Calculated properties

* B2 cesium iodide: rSCAN calculated lowest direct band-gap energy E_dir 4.368 eV [expt.: band gap = 6.4 eV (host lattice of activated phosphor)]